Calculated properties

GGA-PBEsol gives the (11-20) surface plane of Ir₂BiO₆ (P-31m) (7.9 Å film) (remark: not the ground state) a D(E) averaged from about 0.2 eV below to about 0.2 eV above EF of 0.714 states/eV per atom, a spin polarization ratio near the Fermi energy of 4.13 % and a maximum atom-resolved spin moment of 0.164 μB.
r2SCAN0 predicts that Mg₂ZnO₃ (P-3m1) has a computed maximum gap around the Fermi energy of 6.238 eV and a computed highest occupied to lowest unoccupied eigenvalue gap of 6.238 eV.
GGA-PBEsol predicts that the (010) surface of SnO (P212121) (10.9 Å film) has a surface energy σ of 0.54 J m⁻².
r²SCAN gives the (001) surface plane of ZnSi₂O₅ (Cmcm) (14.6 Å film) a surface energy σ of 0.71 J m⁻².